DFT results

Task: estimate the HSE06 on r²SCAN geometries result for the perfect screw dislocation in C [Fd-3m] (Burgers vector 1/2⟨110⟩, line along ⟨110⟩, lowest core structure found, dipole array with cores 10 Å apart) (remark: this method missed its lab check).
Answer: highest occupied level relative to the bulk VBM (bulk band gap 5.29 eV) 0.04 eV and energy of the lowest empty state with respect to the top of the bulk valence band, at a bulk energy gap of 5.29 eV 4.60 eV

Task: estimate the r²SCAN result for an O atom (neighbours Ga at 1.84 Å (which has 4 O), Zn at 2.14 Å (6 O), In at 2.27 Å (5 O), In at 2.31 Å (6 O); 3.29 Å from the defect) at an O vacancy (charge +2; the missing O was bonded to 2 In, 1 Ga and 1 Zn; nearest metals Zn at 2.5 Å, In at 2.8 Å, Ga at 2.8 Å, In at 3.3 Å and In at 3.5 Å) in amorphous In-Ga-Zn oxide (In:Ga:Zn = 3:2:1) (remark: such values missed their lab check; a learned potential made the glass; includes a lasting rearrangement of the glass).
Answer: C_Q(¹⁷O) 3.83 MHz and EFG asymmetry parameter η 0.79

Q: What does scalar-relativistic r²SCAN give for the carbon–cesium neutral-atom pair in isolation (different orbitals for different spins, lowest state found)?
A: The number of unpaired electrons (nα − nβ) at r = 1.6 Å is 1, the number of unpaired electrons (nα − nβ) at r = 1.8 Å is 1, the number of unpaired electrons (nα − nβ) at r = 2 Å is 3 and the number of unpaired electrons (nα − nβ) at r = 2.2 Å is 3.

Task: estimate the LAK + Landauer transport result for the asymmetric 48.9° grain boundary (1 -4 0)/(-10 -2 7) (Σ51) in fluorite AuAl2 (remark: the same calculation in r2SCAN missed its lab check on pure metals' clean boundaries).
Answer: resistance–area product (RA) 1.24 fΩ m², average electron reflection coefficient, incident from the (1 -4 0) grain 47.8 %, average electron reflection coefficient, incident from the (-10 -2 7) grain 47.1 % and ballistic Landauer conductance per unit area 0.3825 ×10¹⁵ S/m²

Q: What does HSE06 give for near-interfacial H_i defect in an a-HfO2/a-SiO2 stack (amorphous SiO2 layer, 0.4 Å away from interface 2, bonded to 1 oxygen when the charge is +1 and to 1 silicon when it is -1) (remark: one site in one model; not converged with the cell's size; its depth differs with its charge; this method missed its lab check; includes rebonding)?
A: The mass-weighted displacement ΔQ between charge states +1 and -1 is 12.2 amu^½ Å.

Q: What does transition-state theory on RPBE//r²SCAN+rVV10 give for the ligand transfer O* + TiF4 → O-TiF3* + F*, which hands F to a top Si atom (originally bonded to 4 O) on a-SiO2 with 1.4 free OH/nm² (1.45 nm² supercell) (remark: not checked against measurements; a higher saddle may lie on the way; one patch of a glass that a learned potential made; the barrier may be largely the molecule's release from another site; the site is in a strained three-membered ring; the surface is metastable, as it has a lower form)?
A: The lg(r/s⁻¹) per free surface site at 150 °C, starting from the gas at a pressure of 1 Torr is -9.0, the lg(r/s⁻¹) per free surface site at 250 °C, starting from the gas at a pressure of 1 Torr is -7.2 and the lg(r/s⁻¹) per free surface site at 350 °C, starting from the gas at a pressure of 1 Torr is -5.9.

Q: What does ωB97M-V//ωB97X-D3(BJ) give for the gas-phase dissociation Zn(CH2Ph)Cl⁺ → Zn(CH2Ph)⁺ + Cl (remark: not checked against measurements)?
A: The dissociation energy at 0 K is 3.22 eV.

Q: What does rev-vdW-DF2//r²SCAN+rVV10 give for the reaction SiCl3CH3(g) → SiCl2CH3* + Cl* (dissociative adsorption; SiCl2CH3 goes to the C atom and Cl to the Si atom) at an atom of a step's edge and a top atom bonded to it (bare C and bare Si) on 4H-polytype SiC, (0001) surface with bilayer steps, remaining dangling bonds terminated by H (2.62 nm² supercell) (remark: r2SCAN+rVV10 missed its lab check on barriers)?
A: The activation barrier relative to the adsorbed state is 0.34 eV, the transition state energy with respect to the isolated reactants is -0.34 eV, the reverse activation energy is 1.53 eV and the Ea,overall (largest energy increase from any state to a later one) is 0.34 eV.

Task: estimate the RPBE//rev-vdW-DF2 result for cyclo[C(CH)CHCHCHCH]* + O* → cyclo[C(C)CHCHCHCH]* + OH* on Ir(111).
Answer: Ea relative to separately adsorbed reactants 1.38 eV

Task: estimate the rev-vdW-DF2 result for c-[C(C)CHCHCHCH]* → CHCHCHCHCC* on Mo(110) (remark: not checked against measurements).
Answer: energy change of the surface reaction, each species adsorbed on its own -0.55 eV

Task: estimate the HSE06 + transition-state theory with r²SCAN prefactors result for interstitial H in amorphous In-Ga-Zn oxide (In:Ga:Zn = 1:4:1) (174-atom sample no. 4) (remark: a learned potential made the glass; the activation energy is too high, to judge by measurements).
Answer: log10 D_eff [cm²/s] (T = 100 °C, EF = CBM, trapping at q = -1) -22.8, log10 D_eff [cm²/s] (T = 200 °C, EF = CBM, trapping at q = -1) -18.3, log10 D_eff [cm²/s] (T = 300 °C, EF = CBM, trapping at q = -1) -15.4 and log10 D_eff [cm²/s] (T = 400 °C, EF = CBM, trapping at q = -1) -13.4

Task: estimate the rev-vdW-DF2 result for an ordered monolayer of the alkene C20H40 (Si-H* + R-CH=CH2 → Si-CH2CH2R*, R = octadecyl) on Si(111), with one H on each top Si atom (3.91 molecules per nm², 2 per cell) (remark: this kind of calculation missed its lab check; such tilts were far too large).
Answer: average chain tilt angle with respect to the surface normal 50 deg

Q: What does r²SCAN+rVV10 give for the ligand transfer F* + BCl3 → Cl* + BFCl2, which hands Cl to a top In atom (originally bonded to 6 F) on InF3(01-12) slab (1.17 nm² supercell)?
A: The r(Cl–In) for the newly formed bond, product is 2.55 angstrom.

Task: estimate the r²SCAN+rVV10 result for the reaction Si-O + H2 → Si-H + H-O of one molecule with one Si-O bond in porous organosilicate glass (SiCOH) with a CH3:Si ratio of 2:3 (Si27C18O45H54 model) (at a typical Si–O–Si linkage of 143°, breaking bond 1.61 Å, target Si bonded to 4 O, leaving O to 2 Si) (remark: this method missed its lab check on reaction energies; the glass is a bond-switching model).
Answer: reaction free energy ΔG (T = 25 °C, p = 1 bar for each gas) 1.74 eV, reaction free energy ΔG (T = 400 °C, p = 1 bar for each gas) 2.17 eV and reaction free energy ΔG (T = 900 °C, p = 1 bar for each gas) 2.74 eV

Q: What does rev-vdW-DF2//r²SCAN+rVV10 give for the reaction [C2HN3]H* + RuO4 → [C2HN3]ORuO2(OH)* at a full inhibitor layer of 1,2,4-triazole (bound by triazole + NH2* → C2H2N3* + NH3; 3.4 per nm²) on non-crystalline Si3N4 with 4.3 surface NH2 and 4.3 surface NH per square nanometer (surface cell area 1.16 nm²) (remark: not checked against measurements; its edge-sharing tetrahedra may be unusually reactive; one patch of a glass that a learned potential made; the slab has a lower form)?
A: The TS energy relative to separated reactants is 0.68 eV, the activation energy from the adsorbed state is 1.16 eV and the E(adsorbed products) − E(separated reactants) is -1.30 eV.

Q: What does ωB97M-V//ωB97X-D3(BJ) give for gas-phase fragmentation of the CuClBr⁻ anion to CuBr⁻ and atomic chlorine (remark: not checked against measurements; the double hybrid and the other functionals disagree)?
A: The dissociation energy at 0 K is 5.41 eV.

Task: estimate the DD-PBE0 on HSE06 geometries result for interstitial W in alpha-Al2O3 [R-3c] (charge +1, spin 1/2, about Ci symmetry).
Answer: total aluminum spin population 0.04 electrons, total oxygen spin population 0.24 electrons and total tungsten spin population 0.72 electrons

Task: estimate the PBE0-D3(BJ)//ωB97X-D3(BJ) result for the gas-phase dissociative electron attachment e⁻ + TeH(NEtMe) → Te(NEtMe) + H⁻ (remark: not checked against measurements).
Answer: minimum energy thermochemically required for the reaction at 0 K 1.83 eV

Q: What does rev-vdW-DF2//r²SCAN+rVV10 give for the reaction La(DME)* + 3 F* → La vacancy + LaF3(DME)(g) (DME = 1,2-dimethoxyethane) at a top La atom (originally bonded to 9 F) on LaF3(0001) slab (1.33 nm² supercell) (remark: not checked against measurements)?
A: The etch product desorption energy is 4.96 eV.

Task: estimate the rev-vdW-DF2//r²SCAN+rVV10 result for the reaction O(surface) + Cl2(g) → 2 Cl(surface) + 1/2 O2(g) on initially clean w-ZnO(10-10) after exchanging 3.0 O per nm² for 2 Cl each (1.34 nm² supercell) (remark: not checked against measurements; a rebuilt layer, which a real surface needn't reach).
Answer: average reaction energy from zero to this coverage -1.62 eV

Q: What does ωB97M-V/SMD//B3LYP-D4 give for Si–Ge scission by OH⁻(aq) in SiGe underneath its native oxide (cluster model: Si(OSiH3)(GeH3)2-GeH3) (associative pathway, 3 additional explicit waters, etchant concentration 1 mol/L) (remark: this method missed its lab check; the change with temperature is unreliable; rough, as its top isn't a saddle; ωB97M-V's barriers for Ge and SiGe are far above those from measured etch rates)?
A: The Gibbs energy of activation at 80 °C taken as the largest increase from the reactants or any preceding minimum is 44.4 kJ/mol and the decadic logarithm of the Eyring–Polanyi rate per bond in s⁻¹ at 80 °C with etchant at 1 mol dm⁻³ is 6.3.

Q: What does scalar-relativistic LDA give for an isolated pair of neutral Cr and Bi atoms (lowest electronic state found, spin-unrestricted) (remark: unlike r2SCAN's)?
A: The number of unpaired electrons (nα − nβ) at r = 0.3 Å is 1, the number of unpaired electrons (nα − nβ) at r = 1.2 Å is 1, the number of unpaired electrons (nα − nβ) at r = 1.3 Å is 1, the number of unpaired electrons (nα − nβ) at r = 1.4 Å is 3, the number of unpaired electrons (nα − nβ) at r = 1.5 Å is 3 and the number of unpaired electrons (nα − nβ) at r = 1.6 Å is 3.

Q: What does HSE06 at r²SCAN's lattice give for a pair made of N on the P site and a vacant P site in zinc-blende InP [F-43m] (charge +3, Cs symmetry, local vibrational mode: the highest of 3, mainly a stretch of In-N)?
A: The vibrational wavenumber in the harmonic approximation using a cell with 64 sites and a single k point is 518 cm⁻¹.

Task: estimate the rev-vdW-DF2 with spin-orbit coupling result for a 4-layer stack of MoSi2N4 in AbBcBbA BcCaCcB AbBcBbA BcCaCcB stacking (site letters run upward through the stack, cations lowercase and anions uppercase) (remark: not checked against measurements).
Answer: calculated band gap 1.57 eV

Q: What does LAK on r²SCAN geometries give for Ge:B (Fd-3m, [B] = 8.1×10²⁰ cm⁻³, 1.85% of Ge sites) (periodic charge-neutral doping, pristine r2SCAN lattice constants, SOC not included, using the L-valley conduction band edge) (remark: the same calculation in HSE06 missed its lab check)?
A: The calculated change in the gap between the host-like VBM and CBM on doping is -0.039 eV.

Q: What does rev-vdW-DF2 give for the reaction Ta(N(CH3)2)2(NH3)* → Ta(N(CH3)2)(NH3)* + N(CH3)2* on N-terminated ε-TaN(10-11) (remark: this method missed its lab check; close to its periodic image, so may depend on the cell's size)?
A: The reaction barrier measured from the adsorbed reactant is 0.85 eV.

Q: What does r²SCAN+rVV10 give for a free-standing (111) film of 2 cation layers cut from monoclinic (P21/c) HfO2 (with 4 H2O taken up on each face per 49 Å² cell) (remark: not checked against measurements)?
A: The vertical distance from cation layer 1 to cation layer 2, counted from the surface and averaged over the upper and lower faces is 2.819 angstrom.

Task: estimate the RPA@PBEsol//r²SCAN+rVV10 result for HCl adsorbed on Si0.5Ge0.5(100) terminated by OH at every dimer Si and H at every dimer Ge, on alternating sides of the row (molecular adsorption, coverage 0.82 nm⁻²) (remark: not checked against measurements; one random arrangement of the alloy).
Answer: binding energy to the surface (negative if bound) -0.36 eV

Q: What does LAK + defect scattering theory give for F in an interstitial position in Rh [Fm-3m]?
A: The residual resistivity per atomic percent in the dilute limit is 4.03 μΩ cm per at.%.

Q: What does RPBE//PBE0-D3(BJ) give for the gas-phase reaction CF3CHO → CF3 + HCO (remark: not checked against measurements)?
A: The enthalpy change for the reaction at 298 K is 294.8 kJ/mol.

Task: estimate the LAK on r²SCAN geometries result for an O atom (neighbours Ga at 2.03 Å (which has 5 O), Ga at 2.07 Å (4 O), In at 2.13 Å (5 O), In at 2.24 Å (4 O); 2.48 Å from the defect) at an O vacancy holding one H (charge 0; as H on metal; the missing O was bonded to 3 In and 1 Ga; nearest metals Ga at 1.8 Å, In at 2.2 Å, In at 2.4 Å, In at 2.8 Å and Ga at 3.0 Å) in amorphous In-Ga mixed oxide with a molar In-to-Ga ratio of 1:2 (remark: not checked against measurements; a learned potential made the glass; this form is never the stable one in HSE06).
Answer: contact hyperfine parameter for O-17 -52.3 MHz, smallest-magnitude principal value of the ¹⁷O hyperfine tensor -43.3 MHz, intermediate-magnitude principal value of the ¹⁷O hyperfine tensor -43.8 MHz and largest-magnitude principal value of the ¹⁷O hyperfine tensor -69.8 MHz

Q: What does scalar-relativistic CCSD(T) give for an isolated pair of neutral Be and Ga atoms (lowest electronic state found, relative to the separate atoms) (remark: not checked against measurements)?
A: The E_int at R = 1.4 Å is 6.113 eV, the E_int at R = 1.5 Å is 4.132 eV, the E_int at R = 1.6 Å is 2.768 eV, the E_int at R = 1.8 Å is 1.039 eV, the E_int at R = 2 Å is 0.059 eV and the E_int at R = 2.2 Å is -0.336 eV.